According to HSE06 ΔSCF on r2SCAN geometries, a Zn atom (with a share of the trapped electrons; neighbours O at 1.97, 2.02 and 2.07 Å; nearest metal Zn at 2.38 Å; 2.65 Å from the defect) at interstitial H (charge -1; as a hydroxyl; nearest metals Zn at 2.5 Å, Ga at 2.7 Å, Zn at 2.7 Å, In at 2.8 Å and Zn at 2.8 Å) in am-InGaZnO₄ (remark: not checked against measurements; a learned potential made the glass; metals trap two of the electrons, and in HSE06 such forms are almost never as stable as charge +1; includes a lasting rearrangement of the glass; without the cell's charged background, about 0.2 eV higher per unit of positive charge) has a core-level Zn 2p binding-energy shift (relative to its element's mean in the defect-free film) of 0.16 eV.